DFT results

the reaction SiH3N(CH3)2* → SiH2N(CH3)2* + H* on Si-terminated NbSi2(10-12) precovered with 13.7 Si per nm², 1.53 nm² cell by r²SCAN+rVV10//rev-vdW-DF2 (remark: the same calculation in rev-vdW-DF2 missed its lab check on clean surfaces' barriers; the layer has a lower arrangement that the search missed; the barrier may be too high, as the path starts above the reactants' lowest state; it binds differently on the clean surface) → energy of the transition state less that on the clean surface, both relative to the gas 1.68 eV
a shorted capacitor of wurtzite Al0.67Sc0.33N (0001) between Mo(110) electrodes, 8 cation planes thick, ordered alloy with zigzag chains of the rarer cation, bcc Mo strained to fit the film, single domain, with Si in place of all the outermost cations at its top interface, polarized toward the top interface by TASK on r²SCAN+rVV10 geometries (remark: not checked against measurements) → shift of the top interface's electron barrier from the stoichiometric interface's 0.72 eV
diamond (carbon), defect pair of a substitutional Mg dopant and the vacancy (Mg_C–Va_C), global-minimum configuration found for each charge state by r²SCAN → relaxation volume (charge -2, Fermi level at the valence band top) 6.4 Å³, relaxation volume (charge -2, Fermi level at the conduction band bottom) 4.8 Å³, slope of the formation energy with tensile biaxial strain in the (001) plane (charge -2, Fermi level at the valence band top) -322 meV/%, slope of the formation energy with tensile strain under uniaxial stress along [110] (charge -2, Fermi level at the valence band top, minimum over orientations) -247 meV/%, slope of the formation energy with tensile strain under uniaxial stress along [110] (charge -2, Fermi level at the valence band top, maximum over orientations) -71 meV/%
C on Si's site with added F near the interface of SiO2 on the polar faces of 4H-SiC, 3.2 Å into the 4H-SiC from interface 1, the Si face, (0001), of 4H-SiC against SiO2 by r²SCAN (remark: one site in one model; includes a wider rearrangement of the stack; not checked against measurements) → binding energy (positive if bound) relative to a free F atom (Fermi level at the VBM of 4H-SiC) 2.62 eV
polar orthorhombic (Pca21) ZrO2 with Sr on 6.25% of the cation sites and W on 6.25% of the cation sites, stress-free, one quasi-random Zr28Sr2W2O64 cell, uniform polarization reversal through the tetragonal structure by r²SCAN+rVV10 → volume per cation site (at the transition state) 34.68 Å³, computed band gap (at the transition state) 3.14 eV
orthorhombic Hf0.5Zr0.5O2(100) on amorphous SiO2, O atom (bonded to 1 Si at 1.61 Å, 1 Hf at 2.17 Å and 1 Zr at 2.35 Å; 4.1 Å from the defect's centre; 0.1 Å into the amorphous SiO2 from the interface) at an O vacancy (charge +2; 3.0 Å into the orthorhombic Hf0.5Zr0.5O2 from the interface) in a stack by HSE06 ΔSCF (remark: atoms' shifts narrowly missed their lab check; one small model of the interface; the alloy is an ordered stand-in) → core-level O 1s binding-energy shift (relative to the same atom without the defect) 1.35 eV
model 2 of the a-HfO2/a-SiO2 interface with a nearby O vacancy and added N, at a depth of 1.0 Å in amorphous HfO2 from interface 1 by HSE06 (remark: one site in one model) → net spin moment (charge state 0) 1 μB, length of the N atom's shortest bond, to Hf (charge state 0) 2.130 Å, intrinsic atomic orbital (IAO) charge of the N atom (charge state 0) -0.66 e, largest Hirshfeld spin of one atom, on N (charge state 0) 0.73 μB
zinc-blende GaAs in F-43m, As on Ga's site next to Be on Ga's site, charge 0, spin 1/2, about Cs symmetry, nucleus: Ga with 4 As at 2.45 to 2.46 Å, 10.14 Å from the atom with the most spin by HSE06 (remark: the isotropic part lacks core polarization) → isotropic ⁶⁹Ga hyperfine coupling a 60.8 MHz, axial ⁶⁹Ga hyperfine coupling b (A∥ = a + 2b) 1.94 MHz
bare wurtzite ZnO(10-10), F atom (in F5Mo; bonded to Mo; F-Mo 1.83 Å) of reacted MoF6 (split into F5MoO (with O from the slab, on Zn) and F (on Zn)), coverage 0.75 per nm² by r²SCAN ΔSCF on r²SCAN+rVV10 geometries (remark: its lab check passed, but had no case like this; other products may be lower; less sure, as electrons probably drifted into a level that the hole pulls down) → core-level F 1s binding energy (from the vacuum level of the adsorbate-free surface, calibrated to one measured line) 691.01 eV
h-boron nitride in P6_3/mmc, defect pair of substitutional C on the N site and substitutional C on the N site (C_N–C_N), at the measured lattice, charge +1, spin 1/2, about C2v symmetry, nucleus: N with 3 B at 1.44 Å, 2.59 Å from the atom with the most spin by r²SCAN on HSE06 geometries → quadrupole coupling eQVzz/h of ¹⁴N 1.02 MHz, net spin on the atom (in its Voronoi cell) 0.104 electrons
(2×1) reconstruction of clean Si(001), band of the Ge-H stretch of GeH3 bonded to Si (the higher in wavenumber of 2 such; one mode per cell) at the reacting site after the step GeH4(g) → GeH3* + H* (at the two atoms of one dimer (bare Si and bare Sn)), in-plane cell area of 2.4 nm² by rev-vdW-DF2 (remark: not checked against measurements; the product may have lower forms) → infrared intensity (per cell, field normal to the surface) 31 km/mol
MgO in Fm-3m, N on O's site next to N on O's site, charge -1, spin 1/2, about D2h symmetry, nucleus: O with 6 Mg at 2.08 to 2.14 Å, 3.02 Å from the atom with the most spin, mean of 8 alike by HSE06 → isotropic ¹⁷O hyperfine coupling a -0.47 MHz, axial ¹⁷O hyperfine coupling b (A∥ = a + 2b) -0.83 MHz, quadrupole coupling eQVzz/h of ¹⁷O 0.21 MHz, field-gradient asymmetry η 0.56, net spin on the atom (in its Voronoi cell) 0.003 electrons, net p spin on the atom (in its PAW sphere) 0.003 electrons
non-crystalline In–Ga–Zn oxide with [In]:[Ga]:[Zn] = 5:1:3, Zn atom (bonded to 5 O at 2.00 to 2.17 Å), defect-free, melt-quenched sample 5 by HSE06 on r²SCAN geometries (remark: such values missed their lab check; a learned potential made the glass) → quadrupole coupling C_Q of ⁶⁷Zn -21.7 MHz
sinoite (disilicon dinitride oxide), substitutional Ni on the Si site (Ni_Si), charge -1, spin 3/2, about C1 symmetry, nucleus: Si with 1 O at 1.63 Å and 3 N at 1.69 to 1.73 Å, 3.05 Å from the atom with the most spin by HSE06 (remark: the isotropic part lacks core polarization) → principal ²⁹Si hyperfine value (smallest in size) 0.12 MHz, principal ²⁹Si hyperfine value (middle in size) -0.62 MHz, principal ²⁹Si hyperfine value (largest in size) -1.45 MHz
a-La2Si2O7, reaction Si-O + HF → Si-F + H-O of one molecule with one Si-O bond, at one 1.61 Å bond picked for a low transition state, with the attacked Si bonded to 4 O, and the leaving O to 1 Si and 2 La at angles of 121° and 125° to the bond, with the molecule beside it, before it reacts by r²SCAN+rVV10 (remark: a learned potential made the glass; other bonds change too) → distance from the attacked Si to the leaving O 1.64 Å, distance from the attacked Si to the molecule's F 2.86 Å, distance from the molecule's F to the transferred H 1.03 Å, distance from the leaving O to the transferred H 1.38 Å
gaseous Co(OC6H5)Cp by ωB97M-V//ωB97X-D3(BJ) (remark: a ground state's spin is unsure) → energy of the doublet relative to the quartet 32.2 kJ/mol